Calculated properties

(110) cubic CaLaAuZn surface [F-43m], 10.3 Å film | HISS+SOC | calculated E$_{gap}$ 0.0 eV